With PBE0-D3(BJ)/SMD//B3LYP-D4, we obtain for HF2⁻ attack on a SiF3-OSi(OH)F2 cluster representing SiO2 with Si–O bond rupture in aqueous medium (1 M etchant, 3 more waters treated explicitly, associative channel) (remark: this method missed its lab check) a Gibbs free energy of the first intermediate (adduct) relative to the separated reactants at 25 °C of -44.6 kJ/mol.

With r²SCAN-D4/SMD//B3LYP-D4, we obtain for the aqueous oxidation of the In-As bond of In(OH)2(H2O)-AsH2 (a cluster model of InAs) by Cl2 (3 further explicit waters, etchant at 1 mol/L, multistep oxidation) (remark: this method missed its lab check; includes the metal's uptake of water; the metal may hold too few waters) a Gibbs energy of the first intermediate relative to the separated reactants (with the bond whole and a new group other than water on the metal after the oxidant has split, 25 °C) of -252.3 kJ/mol and a Gibbs energy of the second intermediate relative to the separated reactants (with the bond whole and a new group other than water on the metal after the oxidant has split, 25 °C) of -251.6 kJ/mol.

Calculations on Si-C bond rupture in the SiF3-C6H5 model cluster by F⁻(aq), representing a pristine or plasma-processed low-k film (1 M etchant, 3 more waters treated explicitly, associative channel) with r²SCAN-D4/SMD//B3LYP-D4 (remark: this method missed its lab check) yield a Gibbs free energy of the first intermediate (adduct) relative to the separated reactants at 25 °C of -18.6 kJ/mol, a Gibbs energy at 25 °C of the second transition state, where the silicon–oxygen bond forms, referenced to infinitely separated reactants of 2.5 kJ/mol, a Gibbs free energy of the second intermediate (adduct) relative to the separated reactants at 25 °C of -3.5 kJ/mol, a ΔG_TS3 (relative to separated reactants, Si-C breaking, H transfer, T = 25 °C) of 79.6 kJ/mol and a product-complex free energy at 25 °C, referenced to the free reactants of -120.5 kJ/mol.

Calculations on HF2⁻ attack on a Ge(OH)F2-OGe(OH)3 cluster representing GeO2 with Ge–O bond rupture in aqueous medium (1 M etchant, 3 more waters treated explicitly, associative channel) with ωB97M-V/SMD//B3LYP-D4 (remark: this method missed its lab check) yield a Gibbs free energy of the first intermediate (adduct) relative to the separated reactants at 25 °C of -13.0 kJ/mol, a G(TS2) − G(separated reactants) for the Ge–F bond-forming and H-transfer step at 25 °C of -3.2 kJ/mol, a Gibbs free energy of the second intermediate (adduct) relative to the separated reactants at 25 °C of -37.7 kJ/mol, a Gibbs free energy of TS3 (Ge-O bond cleavage) relative to the separated reactants at 25 °C of -19.5 kJ/mol and a ΔG(INT3, adduct) vs. separated reactants at 25 °C of -39.3 kJ/mol.

Calculations on HF2⁻ attack on an In(OH)2(H2O)-AsH2 cluster representing InAs with In–As bond rupture in aqueous medium (plus 3 explicit H2O, etchant conc. 1 M, route beginning with attachment of the incoming group to the metal) with LC-ωPBE-D3(BJ)/SMD//B3LYP-D4 (remark: this method missed its lab check; includes the metal's uptake of water; the metal may hold too few waters) yield a Gibbs free energy at 25 °C of intermediate Int1 (after the metal binds a new ligand other than water, before bond cleavage) referenced to the infinitely separated reactants of -22.7 kJ/mol and a ΔG‡ for In-F bond formation via TS3 measured from the separated reactants at 25 °C of 35.6 kJ/mol.

With DLPNO-CCSD(T)/CBS//B3LYP-D4 plus ωB97M-V/SMD solvation, we obtain for H3PO4-promoted Si–N hydrolysis of the silicon nitride model cluster SiF3-NHSiH3 in water (1 M etchant, 3 more waters treated explicitly, associative channel) (remark: this method missed its lab check) a Gibbs free energy of the first intermediate (adduct) relative to the separated reactants at 25 °C of 10.7 kJ/mol.

With ωB97M-V/C-PCM//B3LYP-D4, we obtain for the wet-etch step in which H3PO4 in water breaks the Si-Ge bond of the SiGe cluster model Si(GeH3)(OH)2-GeH3 (1 M etchant, 3 more waters treated explicitly, associative channel) (remark: this method missed its lab check) a Gibbs free energy of the first intermediate (adduct) relative to the separated reactants at 25 °C of 49.1 kJ/mol.

With ωB97M-V/C-PCM//B3LYP-D4, we obtain for HF2⁻ attack on an Y(OH)F(H2O)-OY(OH)2(H2O) cluster representing Y2O3 with Y–O bond rupture in aqueous medium (plus 3 explicit H2O, etchant conc. 1 M, route beginning with attachment of the incoming group to the metal) (remark: this method missed its lab check; includes the metal's uptake of water; the metal may hold too few waters; forms with a further bridge, which can be much lower, were left out) a Gibbs free energy at 25 °C of intermediate Int1 (after the metal binds a new ligand other than water, before bond cleavage) referenced to the infinitely separated reactants of -194.7 kJ/mol, a Gibbs energy at 25 °C of the second transition state, where the yttrium–fluorine bond forms, referenced to infinitely separated reactants of -175.4 kJ/mol, a relative free energy of the bond-intact second intermediate bearing a new non-aqua ligand on the metal (25 °C, sum of isolated reactants set to zero) of -228.9 kJ/mol and a Gibbs energy of the third transition state relative to the separated reactants (Y-O forms and Y-O breaks, 25 °C) of -182.4 kJ/mol.

Calculations on H2F3⁻ attack on a Si(OH)F2-OSiH3 cluster representing SiO2 with Si–O bond rupture in aqueous medium (1 M etchant, 3 more waters treated explicitly, associative channel) with ωB97M-V/SMD//B3LYP-D4 (remark: this method missed its lab check) yield a Gibbs free energy of the first intermediate (adduct) relative to the separated reactants at 25 °C of -4.4 kJ/mol.

With ωB97M-V/C-PCM//B3LYP-D4, we obtain for the aqueous cleavage of the P-O bond of PO(OH)2-OPO(OH)2 (a cluster model of phosphosilicate glass) by HF with H3O⁺ (3 further explicit waters, etchant at 1 mol/L, its parts already together, associative path) (remark: this method missed its lab check) a Gibbs free energy of the first intermediate (adduct) relative to the separated reactants at 25 °C of 32.7 kJ/mol.

Calculations on the attack of H3PO4 in water that splits the Ga–O bond of the anionic gallium silicate model cluster [Ga(OH)3–OSi(OH)3]⁻ (plus 3 explicit H2O, etchant conc. 1 M, route beginning with attachment of the incoming group to the metal) with PBE0-D3(BJ)/SMD//B3LYP-D4 (remark: this method missed its lab check; includes the metal's uptake of water; the metal may hold too few waters; forms with a further bridge, which can be much lower, were left out) yield a Gibbs free energy at 25 °C of intermediate Int1 (after the metal binds a new ligand other than water, before bond cleavage) referenced to the infinitely separated reactants of -52.9 kJ/mol and a product-complex free energy at 25 °C, referenced to the free reactants of -32.8 kJ/mol.

With LC-ωPBE-D3(BJ)/SMD//B3LYP-D4, we obtain for the aqueous cleavage of the Si-O bond of Si(OH)3-OAl(OH)3⁻ (a cluster model of a silicate of Al) by F⁻ (1 M etchant, 3 more waters treated explicitly, associative channel) (remark: this method missed its lab check; continuum solvation is poor at so high a charge; includes the metal's uptake of water; the metal may hold too few waters; forms with a further bridge, which can be much lower, were left out) a Gibbs free energy of the first intermediate (adduct) relative to the separated reactants at 25 °C of 68.3 kJ/mol, a G(TS2) − G(separated reactants) for H transfer at 25 °C of 96.2 kJ/mol, a Gibbs free energy of the second intermediate (adduct) relative to the separated reactants at 25 °C of 76.9 kJ/mol and a Gibbs free energy of TS3 (Si-O bond cleavage) relative to the separated reactants at 25 °C of 101.3 kJ/mol.